{"compound": "GaCrF6", "space_group": "#143", "method": "HSE06 hybrid DFT", "heat of formation [eV per atom]": -2.91}
{"compound": "HgAl2Te4", "space_group": "P-42m", "method": "r2SCAN meta-GGA", "heat of formation [eV per atom]": -0.47}
{"compound": "TiCdCs2O4", "space_group": "#82", "method": "r2SCAN+D3(BJ)", "heat of formation [eV per atom]": -2.28}
{"compound": "NiCo", "space_group": "#129", "method": "r2SCAN meta-GGA", "heat of formation [eV per atom]": -0.01}
{"compound": "Cu6Pd2Cr", "space_group": "#12", "method": "r2SCAN meta-GGA", "remark": "doubtful: it includes the strain energy of another functional's geometry", "heat of formation [eV per atom]": -0.04}
{"compound": "Al2MgSiO6", "space_group": "#164", "method": "RPA@r2SCAN", "heat of formation [eV per atom]": -2.95}
{"compound": "NiTi8", "space_group": "#139", "method": "r2SCAN+rVV10", "heat of formation [eV per atom]": 0.01}
{"compound": "VW2", "space_group": "P21/m", "method": "rMS-RPBEl", "remark": "doubtful: it includes the strain energy of another functional's geometry", "heat of formation [eV per atom]": -0.08}
{"compound": "Mo3Ti4", "space_group": "#8", "method": "HSE06 hybrid DFT", "heat of formation [eV per atom]": -0.06}
{"compound": "NaLa2TlTe4", "space_group": "P2/m", "method": "HSE06 hybrid DFT", "heat of formation [eV per atom]": -1.47}
{"compound": "NbCo3Al2", "space_group": "P4/mmm", "method": "r2SCAN meta-GGA", "heat of formation [eV per atom]": -0.37}
{"compound": "Ir2RuZr", "space_group": "#123", "method": "DFT (PBEsol)", "heat of formation [eV per atom]": -0.56}
{"compound": "AlSeCl", "space_group": "#59", "method": "MS1", "remark": "doubtful: it includes the strain energy of another functional's geometry", "heat of formation [eV per atom]": -1.16}
{"compound": "C4H3P3", "space_group": "Pc", "method": "rVV10", "heat of formation [eV per atom]": 0.32}
{"compound": "LiRb5SbAs", "space_group": "#160", "method": "LAK", "remark": "doubtful: it includes the strain energy of another functional's geometry", "heat of formation [eV per atom]": -0.46}
{"compound": "In3MgEu4", "space_group": "#166", "method": "DFT (PBEsol)", "heat of formation [eV per atom]": -0.44}